{"compound": "InGaZnO₄", "space_group": "P2/m, #10", "system": "O–H defect pair (Oᵢ–Hᵢ), Ga and Zn ordered in rows, charge +1, on the O site with 1 Ga at 1.94 Å and 3 In at 2.21 to 2.23 Å, atom: Ga with 5 O at 1.86 to 2.11 Å, 2.4 Å from the defect", "method": "r2SCAN", "ground-state q_Bader(Ga) [e]": 1.93, "Bader charge difference Δq of Ga (defective minus pristine crystal) [e]": 0.00}
{"compound": "Ru", "space_group": "P6₃/mmc, #194", "system": "free-standing (0001) nanofilm (thickness 1.71 nm), thickness: 8 atomic layers, adsorbate: O (ordered, top side only), coverage: 7.9 atoms/nm²", "method": "RPBE on rescaled r²SCAN geometries", "remark": "this method missed its lab check on elements' work functions", "work function Φ averaged over both faces [eV]": 5.18}
{"compound": "O-deficient site (V_O) with added N close to the a-HfO₂/a-InGaZn₄O₇ interface", "system": "at a depth of 1.8 Å in amorphous InGaZn₄O₇ from interface 1", "method": "TASK", "remark": "one site in one model; a metastable level in HSE06; the same calculation in HSE06 missed its lab check", "0/-1 trap level above the valence band edge of amorphous InGaZn₄O₇ [eV]": 1.23}
{"compound": "bare TiN(100) versus amorphous Al2O3 with 7.2 OH per nm²", "system": "initial uptake of Mo(C6H6)2 with no inhibitor, precursor at 10 Pa", "method": "transition-state theory on rev-vdW-DF2//r²SCAN+rVV10 (no better than guessing on published processes)", "remark": "this method missed its lab check on sticking probabilities; first steps on ideal surfaces, not a film's selectivity; one patch of a glass that a learned potential made; the slab has a lower form; this approach missed its lab check on selectivity; uptake on Al2O3 is rough", "log₁₀ of the uptake selectivity ratio, TiN(100) over Al₂O₃, at 150 °C": 7.4, "log₁₀ of the uptake selectivity ratio, TiN(100) over Al₂O₃, at 250 °C": 5.8, "log₁₀ of the uptake selectivity ratio, TiN(100) over Al₂O₃, at 350 °C": 4.8}
{"compound": "Cu₂O(100) model of Cu native oxide (5.6 bridging OH nm⁻²) compared with the methylated amorphous SiO₂ model of SiOCH (2.8 Si-CH₃ nm⁻², 1.4 OH nm⁻²)", "system": "initial uptake of bis(ethylcyclopentadienyl)ruthenium after the inhibitor butylphosphonic acid (100 Pa; a layer with a one-molecule gap in each cell wherever it stays, which leaves SiOCH with none), precursor pressure at the surface 10 Pa", "method": "transition-state theory on rev-vdW-DF2//r²SCAN+rVV10 (no better than guessing on published processes)", "remark": "this method missed its lab check on sticking probabilities; first steps on ideal surfaces, not a film's selectivity; one patch of a glass that a learned potential made; the limits are for a further step that takes 1 s or no time; the slab may have a lower form; this approach missed its lab check on selectivity; uptake on SiOCH may be too high; uptake on oxidised Cu is rough", "lower bound of log10 of the oxidized-Cu-to-SiOCH uptake-rate ratio at 150 °C": -19.5, "upper bound on log10(rox-Cu/r_SiOCH) at 150 °C": -16.6}
{"compound": "Ni–I bond scission on electron attachment to gas-phase NiI giving Ni⁻ and neutral I", "method": "ωB97M-V//ωB97X-D3(BJ)", "remark": "not checked against measurements; includes a large, rough spin-orbit shift", "0 K thermochemical threshold energy [eV]": 1.89}
{"compound": "gaseous GaClBr2", "system": "name: dibromochlorogallium", "method": "ωB97M-V//ωB97X-D3(BJ)", "remark": "not checked against measurements", "adiabatic ionization energy [eV]": 10.51, "vertical EA [eV]": 0.64, "adiabatic electron affinity Eea [eV]": 2.00, "vertical electron detachment energy of the anion [eV]": 3.21}
{"compound": "dissociation of adsorbed Al(CH₃)₃I into adsorbed Al(CH₃)₃ and I on Mo(111)", "method": "rev-vdW-DF2", "remark": "this method missed its lab check", "activation energy (Ea) relative to the adsorbed reactant state [eV]": 0.16}
{"compound": "gas-phase reaction MoCl5 + SiH3OSiOSiH3 → Mo(SiCl(OSiH3)2)Cl4", "system": "second reactant: a molecular model of a twofold Si, which is a silylene; surface modeled: silica", "method": "PW6B95-D3(BJ)//ωB97X-D3(BJ)", "remark": "not checked against measurements; the new group bends back onto the metal, which a surface may not allow", "enthalpy of reaction at 298 K [kJ/mol]": -223.4}
{"compound": "a-SiO₂ (4.1 OH/nm²)", "system": "reaction Mo(CO)6 → Mo(CO)5* + CO at a full inhibitor layer of butyltrihydroxysilane (bound by Si(nBu)(OH)3 + H* → SiC4H11O2* + H2O; 2.8 per nm²), supercell area 1.45 nm², p_gas = 10 Pa", "method": "transition-state theory on ωB97M-V//r²SCAN+rVV10", "remark": "not checked against measurements; from a constrained structure, not a true saddle; one patch of a glass that a learned potential made; the slab has a lower form; with estimated vibrations", "log10 of the net rate per site in s⁻¹ at 150 °C, ignoring competing reactions": -13.2, "log10 of the net rate per site in s⁻¹ at 250 °C, ignoring competing reactions": -10.4, "log10 of the net rate per site in s⁻¹ at 350 °C, ignoring competing reactions": -8.6}
{"compound": "amorphous Si3N4 with 4.3 NH2 and 4.3 NH per nm²", "system": "reaction Mo(CO)6 → MoC6O6(NH2)* (in which the surface's Si-N bond parts, with what it took from the surface in brackets) at a full inhibitor layer of CF3COOH (bound by CF3COOH + NH2* → C2O2F3* + NH3; 3.4 per nm²), less one molecule per cell,, 1.16 nm² cell, gas at 10 Pa", "method": "transition-state theory on optB88-vdW//r²SCAN+rVV10", "remark": "not checked against measurements; its edge-sharing tetrahedra may be unusually reactive; one patch of a glass that a learned potential made; the slab has a lower form; with estimated vibrations", "log10 of the first-order rate constant for reaction of the adsorbed species, in s⁻¹, at 250 °C": -9.4}
{"compound": "Ir(111) with adsorbed SiCl₂ and no other surface species or termination layer", "system": "coverage 0.98 per nm², reacted: split into SiCl (on Ir) and Cl (on Ir), 1 Si-Cl bond opened", "method": "vdW-DF2", "remark": "the same calculation in r2SCAN+rVV10 missed its lab check; other products may be lower", "ΔE_ads, reactive, from the gas phase (exothermic < 0) [eV]": -2.46}
{"compound": "clean W(110) surface", "system": "reaction Si(OH)(OtBu)3 → Si(OH)(OtBu)2* + OtBu* (Si(OH)(OtBu)3 = tris(tert-butoxy)(hydroxy)silane), supercell area 1.13 nm², p_gas = 10 Pa", "method": "transition-state theory on optB88-vdW//r²SCAN+rVV10", "remark": "r2SCAN+rVV10 missed its lab check on sticking probabilities; crowded by its periodic images; with estimated vibrations", "log10 of the back-reaction rate constant in s⁻¹ at 250 °C": -0.2, "log10 of the reactive uptake coefficient at 250 °C": 0.0}
{"compound": "4H-SiC", "system": "O–C defect pair (Oᵢ–Cᵢ), 4H polytype, charge -1, spin 1/2, about Cs symmetry, nucleus: Si with 4 C at 1.82 to 1.93 Å and 1 O at 1.93 Å, 1.82 Å from the atom with the most spin", "method": "HSE06", "remark": "the isotropic part lacks core polarization", "²⁹Si a_iso [MHz]": 32.5, "axial spin-dipolar term b of the ²⁹Si A-tensor (A∥ = a_iso + 2b) [MHz]": 0.63}
{"compound": "an isolated pair of neutral Sc and Tc atoms", "system": "lowest electronic state found, spin-unrestricted", "method": "scalar-relativistic r²SCAN", "expectation value of the S² operator with the atoms 0.25 Å apart": 2.04, "expectation value of the S² operator with the atoms 0.3 Å apart": 2.05, "expectation value of the S² operator with the atoms 0.35 Å apart": 6.01, "expectation value of the S² operator with the atoms 0.4 Å apart": 6.01, "expectation value of the S² operator with the atoms 0.45 Å apart": 0.00, "expectation value of the S² operator with the atoms 0.5 Å apart": 0.00}
{"compound": "a-Ga-Zn-O (Ga:Zn = 1:1) containing an H_i defect", "system": "averaged over samples", "method": "DD-PBE0 + transition-state theory with r²SCAN prefactors", "remark": "a learned potential made the glass; the activation energy is too high, to judge by measurements", "log10 diffusion coefficient (cm²/s) of the defect with charge +1 at T = 100 °C": -17.9, "log10 diffusion coefficient (cm²/s) of the defect with charge +1 at T = 200 °C": -14.4, "log10 diffusion coefficient (cm²/s) of the defect with charge +1 at T = 300 °C": -12.1, "log10 diffusion coefficient (cm²/s) of the defect with charge +1 at T = 400 °C": -10.5}
{"compound": "SrHfO₃ perovskite with 2 Ta on Hf sites and 1 strontium vacancy per 8 f.u.", "system": "minimum-energy configuration among those sampled, fully optimized, P1 symmetry, a ≤ b ≤ c in pseudocubic notation, monodomain, clamped-cell response at 0 K", "method": "r²SCAN+rVV10 with PBEsol's Born charges and ε∞", "remark": "not checked against measurements; the cell is polar, so this may be a frozen ferroelectric's response", "εr along b between E = −1 and +1 MV/cm": 35.2, "induced dipole moment per unit volume along b at 1 MV/cm (dielectrically stiffer sense) [μC/cm2]": 3.01, "energy stored per unit volume in a 1 MV/cm field along the stiffer of the ±b directions [J/cm³]": 1.50, "change in polarization on applying 1 MV/cm along the softer of the ±b directions [μC/cm2]": 3.04, "stored energy density at 1 MV/cm along the b axis for the softer field polarity [J/cm³]": 1.52}
{"compound": "bare Cu(111) surface", "system": "ordered monolayer of the thiol C7H8S (R-SH → RS* + ½ H2, R = benzyl), coverage 4.55 molecules nm⁻², 2 per surface cell", "method": "BEEF-vdW on rev-vdW-DF2 geometries", "remark": "not checked against measurements; without the metal adatoms that real thiolates bind", "average reaction energy per adsorbate (uncoated surface and gas as reference, negative = favourable) [eV]": -1.13}
{"compound": "cyclo[C(CF₃)CHC(CF₃)OSiO](ads) on Rh(111)", "method": "rev-vdW-DF2", "adsorbate net charge from Bader charge analysis [e]": 0.19, "work-function difference between the surface with and without the adsorbate, one adsorbate per 1.57 nm² [eV]": 0.22, "highest-frequency harmonic mode of the adsorbate [cm⁻¹]": 3114}
{"compound": "HF + Sn(OH)₂(CH₃)(OSn(OH)₃) → Sn(OH)₃(CH₃) + SnF(OH)₃ (in water)", "system": "solutes in molecular (undissociated) form, 1 M in pure water, implicit solvation only", "method": "LC-ωPBE-D3(BJ)/SMD//B3LYP-D4", "remark": "checked against only a few measurements; the continuum hydrates HF too weakly", "ΔG of reaction (25 °C) [kJ/mol]": -32.2}
{"compound": "Cu interstitial defect in hydrogenated amorphous silicon nitride with excess Si (SiN:H, 13 at.% H)", "system": "q = +1 e, Fermi level in mid-gap, arithmetic mean over the global-minimum sites of the cells", "method": "PBEsol on r²SCAN geometries", "remark": "not checked against measurements; the glass is a bond-switching model", "solution energy relative to bulk Cu [eV]": 1.48, "formation energy with μ_Cu set to the energy of an isolated Cu atom [eV]": -2.59}
{"compound": "Bi adatom on a freestanding 2H-MoS₂ monolayer", "method": "r²SCAN+rVV10", "remark": "such values missed their lab check", "trap level Et − Ev (+/0) [eV]": 0.66, "trap depth Ec − Et (+/0) [eV]": 1.11, "ε(+1/0) − E_vac [eV]": -5.50}
{"compound": "formation of the neutral complex [Pb(C₂O₄)(H₂O)₂] from [Pb(H₂O)₆]²⁺ and C₂O₄²⁻ with release of 4 H₂O in aqueous solution", "system": "ligand, in any protonation state: oxalate", "method": "PBE0-D3(BJ)/SMD//B3LYP-D4 with no outer waters", "remark": "the same calculation in ωB97M-V/SMD missed its lab check; the method's mean absolute error on like measurements is 8.8 log units", "binding constant expressed as log10 K at 25 °C": 15.9}
{"compound": "gas-phase dissociative ionization e⁻ + InEt2(hmds) → InEt(hmds)⁺ + C2H5 + 2 e⁻", "system": "hmds: bis(trimethylsilyl)amido", "method": "r²SCAN-D4//ωB97X-D3(BJ)", "remark": "not checked against measurements", "0 K thermochemical threshold energy [eV]": 7.78}
{"compound": "amorphous InGaZnO_x (In/Ga/Zn molar ratio 1/3/6)", "system": "O atom (bonded to 1 Ga and 3 Zn; 3.61 Å from the defect) at an O vacancy holding one H (charge -1; as H on metal; the missing O was bonded to 1 Ga and 2 Zn; nearest metals Ga at 1.5 Å, Zn at 1.7 Å, Zn at 1.8 Å, Zn at 2.7 Å and Ga at 3.3 Å)", "method": "r2SCAN", "remark": "not checked against measurements; a learned potential made the glass; metals trap two of the electrons, and in HSE06 such forms are almost never as stable as charge +1; without the cell's charged background, about 0.2 eV higher per unit of positive charge; with the core hole its sign may differ", "initial-state O 1s core-level binding energy shift relative to the O average in the defect-free film [eV]": -0.23, "initial-state oxygen 1s core-electron binding energy minus that of the same atom without the defect [eV]": -0.06}
{"compound": "diamond cubic Si", "system": "interstitial H atom (Hᵢ), charge 0, spin 1/2, about D3d symmetry, nucleus: Si with 4 Si at 2.35 to 2.36 Å, 4.15 Å from the atom with the most spin, mean of 6 alike", "method": "HSE06", "remark": "this charge is never the stable one; probably depends on the cell's size; the isotropic part lacks core polarization", "²⁹Si a_iso [MHz]": -6.57, "axial spin-dipolar term b of the ²⁹Si A-tensor (A∥ = a_iso + 2b) [MHz]": -0.06}
{"compound": "SrNiSi3", "space_group": "I4mm", "system": "r2SCAN structure", "method": "PBEsol + Boltzmann transport with a constant relaxation time", "remark": "the same calculation in r2SCAN missed its lab check on Hall coefficients for a constant mean free path", "ordinary low-field Hall coefficient RH for B ∥ a at 295 K (negative for electrons) [×10⁻¹⁰ m³/C]": 2.29, "low-field ordinary RH (295 K, H ∥ c) [×10⁻¹⁰ m³/C]": 2.60, "ordinary RH at 295 K (low-field limit, directional average, negative if electron-like) [×10⁻¹⁰ m³/C]": 2.40}
{"compound": "amorphous Ga-Zn-O with Ga:Zn = 1:5", "system": "O vacancy holding one H (charge 0; as H on metal; the missing O was bonded to 4 Zn; nearest metals Zn at 1.9 Å, Zn at 1.9 Å, Zn at 1.9 Å, Zn at 2.7 Å and Zn at 2.9 Å)", "method": "LAK on r²SCAN geometries", "remark": "not checked against measurements; a learned potential made the glass; it may ionize in a larger cell; this form is never the stable one in HSE06", "second-moment width √M2 of the full In, Ga and H ESR hyperfine envelope [mT]": 2.9, "rms width of the whole ESR spectrum from In, Ga and H hyperfine coupling with the dominant nucleus omitted [mT]": 2.2, "spin participation ratio (as a fraction of a cell of about 150 atoms)": 0.055}
{"compound": "NiAl", "space_group": "Pm3̄m, #221", "system": "interstitial O atom (Oᵢ)", "method": "PBEsol", "remark": "not checked against measurements", "ΔEf relative to the most stable O site (Ni-rich limit set by E_f = 0 for a native defect) [eV]": 0.45, "ΔEf relative to the most stable O site (Al-rich limit set by E_f = 0 for a native defect) [eV]": 1.44, "defect formation energy relative to the lowest-energy O site, with chemical potentials halfway between their extremes [eV]": 0.94}
{"compound": "elementary step CH₃CH₂CH* + * → CH₃CH₂C* + H* on θ-CuAl₂(001) with Al termination", "method": "rev-vdW-DF2", "remark": "this method missed its lab check; the surface itself rearranges", "activation energy (Ea) relative to the adsorbed reactant state [eV]": 1.35}
{"compound": "CaSi", "space_group": "Cmcm, #63", "system": "off-center O on the Si site", "method": "PBEsol + defect scattering theory", "remark": "not checked against measurements; a host atom left its site as it relaxed", "Tr(Δρ0)/(3c) (c → 0) [μΩ cm per at.%]": 56.2}
{"compound": "dysprosium-doped wurtzite GaN (16.7% of cation sites)", "system": "stress-free, single Ga₄₀Dy₈N₄₈ special quasirandom structure, collective polarization reversal through the hexagonal-BN-like intermediate", "method": "r²SCAN+rVV10", "remark": "4f levels left out", "V/N_cation at the transition state [Å^3]": 24.07, "c/a ratio at the transition state": 1.391, "calculated band-gap energy (at the transition state) [eV]": 1.5}